Calculations on a film of V2GaC(0001) [P63/mmc] on LaYO3(110) [Pnma] with r2SCAN+rVV10 yield a shortest interfacial contact distance of 2.00 Å and an interface dipole of 3.87 eV.
With r2SCAN+rVV10, we obtain for a film of Ag(110) [Fm-3m] on Sb2Se3(100) [Pnma] a shortest interfacial contact distance of 2.64 Å and an interface dipole of -0.16 eV.